1. ordered Mg₀.₈Zn₀.₂Se (R3m, rhombohedral): a photovoltaic cell's simulation (drift-diffusion, with HSE06's gap and AMSET on r2SCAN's bands) monochromatic cell efficiency η at 450 nm 0.00 %
2. CaZrGeO₅ (P1̄, triclinic): r2SCAN shear modulus 59 GPa, Young's modulus of elasticity 150 GPa
3. (111̄) TaV₅C₄ surface (C2/m, monoclinic): r2SCAN E_surf 2.6 J/m^2
4. Sm₂PtGe₂ (C2/m, monoclinic): r2SCAN shear modulus 53 GPa, Young's modulus of elasticity 133 GPa
5. LiFeAlH₆ (R3, rhombohedral): r2SCAN net magnetization 0.0 μB/atom
6. In2SbP (I-42d): r2SCAN+rVV10 enthalpy of formation -0.3 eV atom⁻¹
7. Ru₂Si (Pnma, orthorhombic): r2SCAN calculated energy band gap 0.0 eV
8. RbRh5S8 (C2/m), (20-1) surface: r2SCAN E_surf 0.4 J/m^2
9. chalcopyrite zinc silicon diarsenide: r2SCAN electron effective mass in the lightest direction 0.31 m_0, m*e along the heaviest axis 0.50 m_0, energy separation to the next conduction band at the CBM 0.23 eV, minimum CB to CB+1 separation ΔE_min around the CBM 0.14 eV, splitting between the spin-up and spin-down conduction band minima 0.00 eV, hole effective mass in the lightest direction 0.29 m_0
10. Ba(H₂Se)(SeH)₂ (Pmc2₁, orthorhombic): HSE06 calculated minimum direct band gap 4.04 eV
11. PbFCl-type strontium chloride fluoride: r2SCAN enthalpy of formation -3.6 eV atom⁻¹
12. MgAl₁₀O₁₆ (R3m, rhombohedral): G0W0 with the Bethe-Salpeter equation (from r2SCAN) calculated G0W0+BSE optical gap 7.61 eV, calculated exciton binding energy included in the optical gap 0.56 eV
13. (101̄1) Ag₆NiF₁₂ surface (R3̄, rhombohedral): r2SCAN E_surf 0.4 J/m^2
14. (0001) Fe₂Co₃Al surface (P3̄m1, trigonal): r2SCAN E_surf 2.9 J/m^2
15. (111̄) Ag₄CdGe₂S₇ surface (Cc, monoclinic): r2SCAN E_surf 0.3 J/m^2
16. Na₂MnTiS₄ (P2/m, monoclinic): HSE06 largest atomic magnetic moment 4.40 μB, magnetization 0.00 T, E(lowest non-FM order) − E(FM) -7 meV per magnetic atom
17. OsAl2 (I4/mmm): r2SCAN B0 206 GPa
18. Sc₂Sb (P4/nmm, tetragonal): r2SCAN enthalpy of formation -0.9 eV atom⁻¹
19. (011̄5) Sb₈Se₃ surface (R3̄m, rhombohedral): r2SCAN+D4 E_surf 0.4 J/m^2
20. FeAs₂O₆ (P3̄1m, trigonal): r2SCAN+U net magnetization 0.0 μB/atom
21. Ba2NiUO6 (Fm-3m): the RPA on the spins' coupling (on r2SCAN+U's orbitals) (remark: too small to rank the orders) FM stabilisation energy in the random-phase approximation (RPA) 2 meV per magnetic atom
22. NaSr2AlP3 (C2/m): r2SCAN volume 24 Å³ per atom
23. full-Heusler Co₂MnSn: r2SCAN shear modulus 92 GPa, Young's modulus of elasticity 235 GPa
24. (112̄0) TbPt₃Zn₂ surface (P6₃/mmc, hexagonal): r2SCAN work function 4.2 eV